Formula & Case & Theory & Remark & C44 [GPa] & C55 [GPa] & C66 [GPa] \\
\hline
polar orthorhombic (Pca21) HfO2 with Al on 12.5% of the cation sites and Nb on 12.5% of the cation sites & stress-free, one quasi-random Hf24Al4Nb4O64 cell, single domain, axis 1 the long one and 3 along the polarization as counted from fluorite & r²SCAN+rVV10 & not checked against measurements & 78 & 48 & 97 \\
tellurium-doped Hf0.5Zr0.5O2 in the polar Pca2_1 phase, Te on 6.25% of cation sites & σ = 0, Hf15Zr15Te2O64 SQS (one configuration), monodomain, direction 1 = longest axis, direction 3 = +P defined from the fluorite structure & r²SCAN+rVV10 & not checked against measurements & 92 & 94 & 125 \\
polar orthorhombic (Pca21) ZrO2 with Sr on 3.12% of the cation sites and compensating vacancies on 1.56% of the O sites & (111) film, +2% biaxial strain, Zr31SrO63 SQS cell, single domain, axis 1 = long axis, axis 3 ∥ P (fluorite reference) & DFT-LDA & not checked against measurements & 75 & 67 & 98 \\
titanium-doped Hf0.5Zr0.5O2 in the polar Pca2_1 phase, Ti on 6.25% of cation sites & (001) film, +1% biaxial strain, Hf15Zr15Ti2O64 SQS cell, single domain, axis 1 = long axis, axis 3 ∥ P (fluorite reference) & GGA-PBEsol & not checked against measurements & 79 & 66 & 109 \\